Simulation summary

Task: estimate the ωB97M-V//r²SCAN+rVV10 result for an inhibitor layer of butyltrihydroxysilane (bound by Si(nBu)(OH)3 → SiC4H11O3* + H*, opening a bond of the surface) on methylated amorphous SiO2 with 2.8 Si-CH3/nm² and 1.4 OH/nm² (model of SiOCH) (1.45 nm² cell) (remark: r2SCAN+rVV10 missed its lab check on layers' densities and losses; one patch of a glass that a learned potential made; the slab may have a lower form).
Answer: reaction energy per added molecule (from 0 to 0.7 per nm²) -1.65 eV, reaction energy per added molecule (from 0.7 to 1.4 per nm²) -1.84 eV, reaction energy per added molecule (from 1.4 to 2.1 per nm²) -1.57 eV and reaction energy per added molecule (from 2.1 to 2.8 per nm²) -1.55 eV